1. As3 Cs1 Hg4 (P4/mmm, no. 123): revPBE electronic DOS in a window of about ±0.2 eV centered on the Fermi energy 0.255 states/eV per atom, GH 8.21 GPa, E_VRH 21.97 GPa, second-order elastic constant C33 17.41 GPa, second-order elastic constant C44 6.63 GPa, transverse elastic wave velocity in the polycrystal 0.981 km/s
2. Co1 Pb1 (Pm-3m, no. 221), constrained to the CoSn lattice: WC electronic DOS in a window of about ±0.2 eV centered on the Fermi energy 1.044 states/eV per atom, ⟨vF⟩ 2.777 10⁵ m/s, spin polarisation of the electronic states near the Fermi level -57.01 %, maximum spin magnetic moment on a single atom 0.600 μB
3. C3 Ge2 Pb1 Si4 (R3m, no. 160), at 4 gigapascals: rev-vdW-DF2 electronic DOS in a window of about ±0.2 eV centered on the Fermi energy 0.202 states/eV per atom
4. C2 Co1 Mn1 O6 (R-3, no. 148): DFT-LDA (remark: not the ground state; doubtful: the average over energy may be far from the value at the Fermi level itself, and can even change the other way) electronic DOS in a window of about ±0.2 eV centered on the Fermi energy 0.794 states/eV per atom, spin polarisation of the electronic states near the Fermi level -43.79 %
5. Se4 Sn1 V1, isolated sheet: revPBE electronic DOS in a window of about ±0.2 eV centered on the Fermi energy 0.472 states/eV per atom, spin polarisation of the electronic states near the Fermi level 60.22 %, maximum spin magnetic moment on a single atom 0.896 μB
6. Nb4 Ru5 Ti1 (P4/mmm, no. 123), +3.6% shear, axes [001] and [100]: GGA-PBEsol electronic DOS in a window of about ±0.2 eV centered on the Fermi energy 0.986 states/eV per atom, E_strained − E_unstrained 3.915 meV per atom, τ_shear 2.392 GPa
7. Pd1 Pt1 V6 (P4/mmm, no. 123), +1% biaxial strain parallel to (001): GGA-PBE electronic DOS in a window of about ±0.2 eV centered on the Fermi energy 1.347 states/eV per atom, E_strained − E_unstrained 1.677 meV per atom, avg. in-plane stress (+ = tension) 1.815 GPa
8. CoNiB2 (Pmn21), -1% uniaxial strain along [100]: GGA-PBE electronic DOS in a window of about ±0.2 eV centered on the Fermi energy 0.455 states/eV per atom, E_strained − E_unstrained 0.678 meV per atom, σ_uniaxial (tensile > 0) -2.989 GPa
9. Al1 Cu1 O2 (P3m1, no. 156): PBE+D3(BJ) (remark: doubtful) electronic DOS in a window of about ±0.2 eV centered on the Fermi energy 0.277 states/eV per atom
10. Co1 Ni1 Se2 (P-3m1, no. 164), +1% biaxial strain parallel to (0001): GGA-PBEsol electronic DOS in a window of about ±0.2 eV centered on the Fermi energy 0.844 states/eV per atom, ⟨vF⟩ 3.308 10⁵ m/s, E_strained − E_unstrained 1.795 meV per atom, avg. in-plane stress (+ = tension) 2.228 GPa
11. Cl1 Cu1 Mg1 N1 (I-4m2, no. 119): GGA-PBEsol electronic DOS in a window of about ±0.2 eV centered on the Fermi energy 0.768 states/eV per atom
12. Ge1 Mo1 Si1 (I4mm, no. 107), uniaxially strained by +0.75% along [001]: GGA-PBE electronic DOS in a window of about ±0.2 eV centered on the Fermi energy 0.135 states/eV per atom, ⟨vF⟩ 4.150 10⁵ m/s, E_strained − E_unstrained 0.919 meV per atom, σ_uniaxial (tensile > 0) 2.418 GPa
13. Ag2 F5 Li3 (I4/mmm, no. 139), at 6 gigapascals: GGA-PBEsol (remark: doubtful) electronic DOS in a window of about ±0.2 eV centered on the Fermi energy 0.223 states/eV per atom
14. Se4 Sn1 Zn3 (P4/mmm, no. 123): LAK (remark: doubtful) electronic DOS in a window of about ±0.2 eV centered on the Fermi energy 0.166 states/eV per atom
15. Co2Si (P63/mmc), at 3 GPa: GGA-PBE electronic DOS in a window of about ±0.2 eV centered on the Fermi energy 0.911 states/eV per atom
16. Ag1 Cd1 Mg2 (Fm-3m, no. 225), at 8 gigapascals: WC electronic DOS in a window of about ±0.2 eV centered on the Fermi energy 0.242 states/eV per atom, ⟨vF⟩ 13.44 10⁵ m/s
17. CoRuGeSi (P4mm), -3% biaxial strain in the (110) plane, other dimensions held: DFT-LDA electronic DOS in a window of about ±0.2 eV centered on the Fermi energy 0.656 states/eV per atom, ⟨vF⟩ 2.476 10⁵ m/s, E_strained − E_unstrained 41.28 meV per atom, avg. in-plane stress (+ = tension) -19.41 GPa
18. ordered Nb0.5Ta0.5VSi2 (Pmmm, no. 47): r²SCAN electronic DOS in a window of about ±0.2 eV centered on the Fermi energy 0.536 states/eV per atom
19. Mo1 Ta1 (Cmmm, no. 65), +3.6% shear, axes [100] and [010]: LAK electronic DOS in a window of about ±0.2 eV centered on the Fermi energy 0.741 states/eV per atom, ⟨vF⟩ 6.276 10⁵ m/s, E_strained − E_unstrained 2.118 meV per atom, τ_shear 1.215 GPa
20. C1 Ge1 Si2 (Pmn21, no. 31), +3.6% shear, axes [001] and [010]: PBE+D3(BJ) electronic DOS in a window of about ±0.2 eV centered on the Fermi energy 0.133 states/eV per atom
21. ordered YMg1.5Cd2.5 (Amm2, no. 38): DFT-LDA electronic DOS in a window of about ±0.2 eV centered on the Fermi energy 0.554 states/eV per atom
22. AlCu (R-3m), +1.2% uniaxial strain along [0001]: GGA-PBE electronic DOS in a window of about ±0.2 eV centered on the Fermi energy 0.307 states/eV per atom, ⟨vF⟩ 9.394 10⁵ m/s
23. TiMoSe4 (P-6m2), +1.5% uniaxial strain along [0001], other dimensions held: DFT-LDA electronic DOS in a window of about ±0.2 eV centered on the Fermi energy 0.227 states/eV per atom
24. IrO2 (P42/mnm): SCAN electronic DOS in a window of about ±0.2 eV centered on the Fermi energy 0.470 states/eV per atom
25. rock-salt ZnS (Fm-3m): GGA-PBEsol electronic DOS in a window of about ±0.2 eV centered on the Fermi energy 0.136 states/eV per atom, relative energy E_rel vs. the P63mc (form 1) polymorph 270.6 meV per atom
26. Co1 Mn1 Ni1 Pt1 (Pmmm, no. 47), +4.5% (001) biaxial strain, out-of-plane dimension fixed: vdW-DF2 electronic DOS in a window of about ±0.2 eV centered on the Fermi energy 1.118 states/eV per atom, ⟨vF⟩ 2.876 10⁵ m/s, spin polarisation of the electronic states near the Fermi level -64.22 %, maximum spin magnetic moment on a single atom 3.852 μB, E_strained − E_unstrained 41.31 meV per atom, avg. in-plane stress (+ = tension) 9.502 GPa
27. ZnB4Ge (Pmmm): GGA-PBE electronic DOS in a window of about ±0.2 eV centered on the Fermi energy 0.210 states/eV per atom
28. Al4 Co1 Cu1 Ni2 (Pmmm, no. 47), uniaxially strained by +1% along [010]: GGA-PBEsol electronic DOS in a window of about ±0.2 eV centered on the Fermi energy 0.457 states/eV per atom, E_strained − E_unstrained 0.365 meV per atom, σ_uniaxial (tensile > 0) 1.075 GPa
29. Mo1 S4 Sn1 (Cmmm, no. 65): LAK electronic DOS in a window of about ±0.2 eV centered on the Fermi energy 0.431 states/eV per atom
30. MgCu2-type ScAl2: PW91 electronic DOS in a window of about ±0.2 eV centered on the Fermi energy 0.618 states/eV per atom
31. Ni2PdIn3 (Cmmm), +2% biaxial strain in the (001) plane: LDA (VWN) electronic DOS in a window of about ±0.2 eV centered on the Fermi energy 0.539 states/eV per atom
32. As1 B1 (P63/mmc, no. 194): r2SCAN+rVV10 electronic DOS in a window of about ±0.2 eV centered on the Fermi energy 0.295 states/eV per atom, ⟨vF⟩ 11.86 10⁵ m/s, total energy per atom referenced to the zinc-blende (B3) structure 1130 meV per atom